{"compound": "ordered Ge0.125Si0.875", "space_group": "Amm2", "method": "r2SCAN", "lowest zone-center optical phonon frequency (negative if imaginary) [cm^-1]": 96.77, "average κ_L at 300 K [W/(m K)]": 72.58, "isotopically pure lattice thermal conductivity κ_pure at 300 K, averaged over x, y and z [W/(m K)]": 80.35}